Q: What does rev-vdW-DF2//r2SCAN+rVV10 give for the reaction O-Zr(NMe2)3* + H2O → O-Zr(NMe2)2(OH)* + HNMe2 (co-reactant's ligand exchange; following O-H* + Zr(NMe2)4 → O-Zr(NMe2)3* + HNMe2; the grafted Zr is bonded to one O and one OH of the surface) on α-cristobalite SiO$_2$(101) with 4.9 single Si-OH groups per nm² (slab model with a 1.63 nm² lateral cell) (remark: r2SCAN+rVV10 missed its lab check on barriers; a barrierless path may exist; a lower path may exist; other bonds change too; the starting surface has a lower form)?
A: The activation barrier (from the start of the path) is 0.08 eV, the transition-state energy (relative to the separated reactants) is -0.91 eV and the reverse barrier (from the adsorbed products) is 0.46 eV.

Q: What does HSE06-D3(BJ)//r2SCAN+rVV10 give for the etch step (*N)2SiF2 + HF(g) → (*N)SiF3 + *NH (HF breaking the Si-N back bond, with a neighbouring group of the surface as the proton's relay; once the site has reacted with 1 HF; the site also has a dative bond to *NH) on a-Si$_3$N$_4$ surface at coverages of 4.3 nm⁻² for NH$_2$ and 4.3 nm⁻² for NH (at the Si that starts bonded to F at 1.64, F at 1.68, N at 1.86, N at 1.96 and N at 1.97 Å, whose 1.86 Å bond breaks, 1.16 nm² cell) (remark: r2SCAN+rVV10 missed its lab check on barriers; its edge-sharing tetrahedra may be unusually reactive; one patch of a glass that a learned potential made; one site of one small amorphous model; the surface is metastable, as it has a lower form)?
A: The activation barrier (from the adsorbed state) is 1.26 eV and the transition-state energy (relative to the separated reactants) is 0.41 eV.